At the r²SCAN + Landauer transport level, the B-decorated Σ5 (310)[001] symmetric tilt grain boundary in bcc Mo (interstitial, 3.19 solute atoms per nm²) (remark: this method missed its lab check on pure metals' clean boundaries; the solute changed the boundary's structure) shows a ΔγGB (specific resistance change from the clean GB) of 0.281 fΩ m², a resistance-area product of 0.947 fΩ m², an average reflection probability R of 53.7 % and a Landauer–Büttiker conductance per unit area of 0.5674 ×10¹⁵ S/m². According to hybrid DFT (HSE06), interstitial C in wurtzite AlN [P63mc] (charge -2) (remark: from a small supercell, whose images affect the defect strongly) has a C self-force constant along the softest principal axis of 17.5 eV/Å², a middle eigenvalue of the on-site force-constant matrix of C of 22.6 eV/Å² and an on-site force constant of C along the stiffest direction of 44.6 eV/Å². According to optB88-vdW//r²SCAN+rVV10, the reaction C3H9OSi* + H2O → C3H10OSi + OH* at a full inhibitor layer of (dimethylamino)trimethylsilane (bound by SiMe3(NMe2) + H* → SiC3H9* + C2H7N; 3.0 per nm²) on hydroxylated monoclinic ZrO2(-111), with 4.5 bridging OH per nm² (1.33 nm² cell) (remark: r2SCAN+rVV10 missed its lab check on layers' densities and losses; a higher saddle may lie on the way) has an activation barrier from the adsorbed state of 0.89 eV and a saddle-point energy relative to the isolated reactants of 0.13 eV. At the DFT-PBEsol level, the band of the C-C stretch of CH bonded to two C and Hf (mixed with the rock of CH3 bonded to N; skeletal bend at Hf bonded to five C, two N and O; the lower in wavenumber of 2 such; one mode per cell) at the reacting site before the step O-Hf(C5H5)(NMe2)2* → O-HfH(C5H5)(NMe2)* + MeN=CH2 (earlier: HfCp(NMe2)3 binds at O-H and loses NMe2 as HNMe2) on hydroxylated α-cristobalite SiO2(101) (single silanols, 4.9 OH/nm²) (1.6 nm² cell) shows a mean length of the bonds involved in the stretch of 1.419 Å. At the HSE06 (partly with r²SCAN force constants) + T-matrix and Boltzmann transport level, substitutional Ta on the Hf site (Ta_Hf) in baddeleyite-type hafnium dioxide (charge +1, no free-carrier scattering, 1e20 defects/cm³, averaged over directions) (remark: the same calculation in r2SCAN missed its lab check on dopants that give free carriers; the defect's scattering is probably a little low; the change in the bonds probably reaches beyond the atoms calculated; the host's anharmonic force constants fit less well than usual) shows a κL at 200 K of 20.9 W/m·K, a κL at 400 K of 9.37 W/m·K and a κL at 600 K of 6.26 W/m·K. According to rev-vdW-DF2, the surface reaction CH2C(C)CH(ads) + O(ads) → CH2C(C)C(ads) + OH(ads) on Ru(10-15) (remark: this method missed its lab check) has an Ea relative to separately adsorbed reactants of 1.54 eV. According to PBE0-D3(BJ) on r²SCAN+rVV10 geometries, the reaction Ti-O + H2O → Ti-OH + H-O of one molecule with one Ti-O bond in a-TiO2 (mean over 3 typical bonds) (remark: the same calculation in r2SCAN+rVV10 missed its lab check on reaction energies; a learned potential made the glass; the search is unsure in glasses with a metal; at some sites the attacked bond doesn't fully break) has a reaction energy relative to the gas-phase molecule and the pristine glass (negative = exothermic) of 0.63 eV. According to hybrid DFT (HSE06), wurtzite Al0.75Sc0.25N with Be on 2.08% of the cation sites and O on 2.08% of the anion sites (stress-free, one quasi-random Al35Sc12BeN47O cell, single domain) (remark: not checked against measurements) has a stiffness coefficient C11 of 327 GPa, a stiffness coefficient C12 of 145 GPa, a stiffness coefficient C13 of 128 GPa, a stiffness coefficient C33 of 241 GPa and a stiffness coefficient C44 of 107 GPa. At the r²SCAN+rVV10//rev-vdW-DF2 level, CH2N* dissociation to HCN* and H* on Mo/Si-terminated t-MoSi2(110) (remark: the same calculation in rev-vdW-DF2 missed its lab check) shows a forward barrier Ea,fwd, referenced to the adsorbed reactant of 1.05 eV. At the RPBE//rev-vdW-DF2 level, the reaction Sc(CH3CH(CH2)CH3)I2* → Sc(CH3C(CH2)CH3)I2* + H* on Al/Sc-terminated Al3Sc(111) (remark: this method puts whole depositions too far uphill) shows a ΔE_rxn (species adsorbed separately) of 0.01 eV. According to DFT (r2SCAN), the Σ51 (117)[1-10] symmetric tilt grain boundary in diamond-cubic Si (remark: not checked against measurements) has a bulk W_sep on the GB planes of 3.43 J/m². According to RPBE on rescaled rev-vdW-DF2 geometries, Ge in place of one Co atom in the top plane of the ferromagnetic Co(0001) surface (remark: the same calculation in rev-vdW-DF2 missed its lab check on pure metals) has a ΔE for host + Ge(s) → host with Ge replacing one Co + Co(s, ferromagnetic) of -1.14 eV and an energy of segregation from the corresponding site 4.0 Å deep to this site (negative if favorable) of -0.99 eV.